Simulation summary

LuGa3N20O56(110) surface [I-4] / r²SCAN+rVV10 (remark: may be polar) / E_surf 0.34 J m-2
Sn16PbCd7Be8P32 [P-4] / r²SCANh / net magnetization 0.00 μ_B/atom
InPt11Ge24 [P2/m] / r2SCAN / average volume per atom 18.3 Å³/atom
BeCu2SiTe4 [I-42m] / r2SCAN / formation enthalpy -0.18 eV atom⁻¹
bixbyite indium sesquioxide [Ia-3], interstitial Ge / the study of a defect (r²SCAN, against HSE06's band edges) / mid-gap defect formation energy in the most favourable chemical-potential limit 0.25 eV / formation energy of the interstitial with the Fermi level at midgap, referenced to the pure element 0.25 eV
chalcopyrite cadmium silicon diphosphide / HSE06 with spin-orbit coupling where it matters, at 300 K / hole density-of-states effective mass (HSE06) 0.44 m0
L10 GaTi / r2SCAN / average volume per atom 15.4 Å³/atom
Ti3N2 [R-3c] / r2SCAN / crystal density 5.12 g/cm^3 / decomposition energy ΔE_d (compound minus competing phases) 56 meV per atom / crystal binding energy relative to isolated atoms 6.34 eV atom⁻¹ / N(E_F) 0.39 per eV per atom
LaC2IO6 [C2/c] / evGW0 / computed bandgap 6.24 eV
Ti2SbTe2 [R-3m] / r²SCAN+D4 / bulk modulus 38 GPa
Os2HfSc [Fm-3m] / r2SCAN / average volume per atom 16.7 Å³/atom
CuGeSiP3 [Cm] / HSE06 / computed minimum direct band gap 0.43 eV / computed band gap including spin-orbit coupling 0.37 eV
FeNi8Tl7Na8F48(10-11) surface [P312] / r2SCAN / E_surf 0.47 J m-2
BiZnBaAs [I4/mmm] / r2SCAN / net magnetization 0.00 μ_B/atom
CrTaSe5 [P21/m], (100) surface / r²SCAN+rVV10 / E_surf 0.23 J m-2
Ag2LaSi2 [I4/mmm] / r2SCAN / elongation of the equilibrium morphology 1 / flatness of the Wulff polyhedron 1.065 / Wulff area fraction of the main facet family 37 % / weighted surface energy of the Wulff shape 1.18 J m-2 / formation energy E_f of 5 nm NPs -0.307 eV atom⁻¹ / ECS sphericity 0.95
SrO2 [I4/mmm] / HSE06 / net magnetization 0.00 μ_B/atom
NiWP(20-21) surface [P-62m], ISPIN = 1 / r2SCAN / E_surf 1.99 J m-2
wurtzite zinc(II) selenide / r²SCAN+rVV10 / crystal density 5.34 g/cm^3 / decomposition energy ΔE_d (compound minus competing phases) -490 meV per atom / crystal binding energy relative to isolated atoms 3.02 eV atom⁻¹; vs measured: density 5.26 g/cm³ (wurtzite, 300 K); ZnSe (phase not stated): cohesive energy 125 kcal/mol (four-coordinate structure)
BiGaO2 [P63/mmc] / r2SCAN / average volume per atom 14.5 Å³/atom
DyMnOs [Cmcm] / r2SCAN / formation enthalpy -0.32 eV atom⁻¹
Ni6O7(104) surface [P-1] / r2SCAN / meta-GGA (r2SCAN) adsorption energy for *H -1.09 eV / meta-GGA (r2SCAN) adsorption energy for *S 0.85 eV / E_ads(H) − E_ads(S) (r2SCAN) -1.94 eV
AuCa35N12Te18 [P1] / r²SCAN+rVV10 / modulus of rigidity 34 GPa / elastic modulus 83 GPa
Al3Rh6Fe(10-2) surface [P2_1/m] / r2SCAN / work function Φ 4.82 eV
Ti5Si [R32], interstitial B / r2SCAN / binding energy E_b of one inserted B atom -0.37 eV / partial atomic volume of a single added B atom 18.1 Å^3 / total magnetic moment of the cell with one extra B atom relative to the pristine cell 0.00 Bohr magnetons
Magnéli phase Ti7O13 / r²SCAN+U / bulk modulus 196 GPa
Al8In7Cu16AsSe16S16 [P1] / r²SCANh / computed bandgap 1.71 eV
Cd16Be7MoO24 [Pm] / r2SCAN (remark: the magnetic order is undecided) / net magnetization 0.04 μ_B/atom
PtBa(10-10) surface [P6_3/mmc], sites: 1 / RPA, on RPBE's structures / RPA adsorption energy of H -0.44 eV / RPA adsorption energy of CO -1.52 eV / RPA adsorption energy of H relative to that of CO 1.09 eV
orthorhombic perovskite strontium tin oxide [Pnma] / PBEsol / crystal density 6.39 g/cm^3 / decomposition energy ΔE_d (compound minus competing phases) -27 meV per atom; vs measured: density 6.56 g/cm³ (orthorhombic, powder, X-ray density)
spinel Sc2CdSe4(100) surface / r²SCAN+rVV10 / E_surf 0.70 J m-2
Au5Pd3 [P-4m2] / r2SCAN / modulus of rigidity 38 GPa / elastic modulus 106 GPa